DFT results

At the HSE06 level, In2IrLa [Cmcm] shows a density of states within about 0.2 eV of the Fermi level of 0.414 states/eV per atom. According to PBEsol, the (001) facet of CoRh8 [I4/mmm] (film thickness 5.6 Å) (remark: not the ground state) has a work function of 5.04 eV. According to HSE06, an As_Fe center in Heusler FeCo2Si (on 1 of 8 sublattice sites) (remark: doubtful: it includes the strain energy of another functional's geometry) has a substitution energy of 2.14 eV. According to HISS, the (10-10) surface of PdNiCu2 [R-3m] (6.7 Å film) (remark: doubtful) has a work function of 4.58 eV.